According to r2SCAN, an O atom (bonded to 1 In, 1 Ga and 1 Zn; 3.86 Å from the defect) at an O vacancy (charge +2; the missing O was bonded to 1 In, 1 Ga and 1 Zn; nearest metals Zn at 2.4 Å, In at 2.5 Å, Ga at 2.7 Å, Zn at 3.0 Å and In at 3.2 Å) in low-density a-InGaZnO4 (ρ = 5.53 g/cm³) (remark: not checked against measurements; a learned potential made the glass; without the cell's charged background, about 0.2 eV higher per unit of positive charge; with the core hole its sign may differ) has an initial-state O 1s binding energy relative to the average for oxygen in the defect-free film of -0.22 eV and an initial-state O 1s core-level shift (CLS) from the same atom's binding energy in the pristine structure of -0.21 eV.